Formula, Symmetry, System, Method, Remark, Result
monoclinic In₄BAs₂Sb₃, "Cm, monoclinic", -, r2SCAN meta-GGA, -, electronic density of states near the Fermi level (within about 0.4 eV) 0.075 states/eV per atom
tetragonal LaTi₂TaO₈, "I4̄m2, tetragonal", "(100) slab, film thickness 3.5 Å", DFT (PBE), -, surface formation energy 0.6 J/m²
diamond-cubic Ge, -, "(001) slab, 4.3 Å layer with hydrogen surface passivation", PET-OMAD-S (machine-learned potential), -, γ (relative to bulk and molecular H₂) 0.528 J/m²
tetragonal CoNiCu, "I4mm, tetragonal", "(110) slab, film thickness 7.1 Å", DFT (PBEsol), doubtful: it includes the strain energy of another functional's geometry, surface formation energy 2.7 J/m²